compound	symmetry	case	method	remark	result
gaseous TeO2(OH)2	-	name: dihydroxodioxotellurium	ωB97M-V//ωB97X-D3(BJ)	not checked against measurements	vertical ionization energy 11.70 eV; adiabatic ionization energy 10.96 eV; vertical electron affinity 1.12 eV; adiabatic electron affinity 2.39 eV; anion vertical detachment energy 3.89 eV
O vacancy with 2 added H atoms near the amorphous HfO2/amorphous InGaZnO4 interface	-	6.3 Å into the amorphous InGaZnO4 from interface 1	HISS	one site in one model; one charge is only metastable; the glass itself may hold the carrier; the passivant doesn't stay bonded at the defect; a nearby site is lower; a lower state of another sort isn't counted; includes a wider rearrangement of the stack; the same calculation in HSE06 missed its lab check	transition level above valence band of amorphous InGaZnO4 (+4/+3) 4.17 eV
amorphous In-Ga-Zn oxide (In:Ga:Zn = 5:1:3)	-	O atom (bonded to 3 In and 1 Zn; 2.81 Å from the defect) at an O vacancy holding one H (charge +1; as H on metal; the missing O was bonded to 2 In, 1 Ga and 1 Zn; nearest metals Ga at 2.0 Å, In at 2.3 Å, In at 2.5 Å, Zn at 2.5 Å and In at 3.4 Å)	r²SCAN	not checked against measurements; a learned potential made the glass; without the cell's charged background, about 0.2 eV higher per unit of positive charge; with the core hole its sign may differ	initial-state O 1s binding-energy shift (relative to its element's mean in the defect-free film) 0.26 eV; initial-state O 1s binding-energy shift (relative to the same atom without the defect) 0.41 eV
Si	Fd-3m, no. 227	ordered alloy formed by replacing 1 out of every 16 Si atoms with O, neutral Si15O cell of symmetry Imm2, in tension along [111], other stresses relaxed	r²SCAN	the cell distorts with no load, and only one orientation of that was followed	distance between the Si-Si neighbours that the load stretches most (at 12.5% tensile strain) 2.608 Å; distance between the Si-Si neighbours that the load stretches most (at 15% tensile strain) 2.689 Å; distance between the Si-Si neighbours that the load stretches most (at 17.5% tensile strain) 2.804 Å; distance between the Si-Si neighbours that the load stretches most (at 20% tensile strain) 2.941 Å; distance between the Si-Si neighbours that the load stretches most (at 22.5% tensile strain) 3.178 Å